{"formula": "B1 Li1 Se2", "sg": "P3m1, No. 156", "case": "(0001)-plane biaxial strain: -1.5%", "xc": "GW (G₀W₀@LDA)", "remark": "doubtful: the step to a band edge, which was taken from another method's bands, may not hold here", "computed direct band gap [eV]": 0.669}
{"formula": "Al1 Ga1 N2", "sg": "P3m1, No. 156", "xc": "DFT (r2SCAN)", "computed direct band gap [eV]": 2.877}
{"formula": "LaScAl2O6", "sg": "P4/mmm", "xc": "DFT-PBE", "computed direct band gap [eV]": 2.158}
{"formula": "Ga1 In1 N3 Sc1", "sg": "P3m1, No. 156", "case": "under uniaxial strain of +1.5% in the [1-100] direction", "xc": "GW (G₀W₀@PBE)", "computed direct band gap [eV]": 1.260}
{"formula": "Al2 In3 Sb5", "sg": "Imm2, No. 44", "xc": "PBE0@PBE", "computed direct band gap [eV]": 1.425}
{"formula": "Cs2IBr", "sg": "Fm-3m", "xc": "HSE06@PBE", "computed direct band gap [eV]": 5.328}
{"formula": "Cl1 Li4 P1", "sg": "R-3m, No. 166", "case": "(0001) plane strained biaxially by +2%, remaining dimensions unchanged", "xc": "r2SCAN0", "computed direct band gap [eV]": 2.406}
{"formula": "rock-salt PbSe", "sg": "Fm-3m, No. 225", "xc": "GW (G₀W₀@PBE)", "computed direct band gap [eV]": 0.727, "experiment": "smallest direct gap = 0.29 eV (rocksalt, 300 K, direct)"}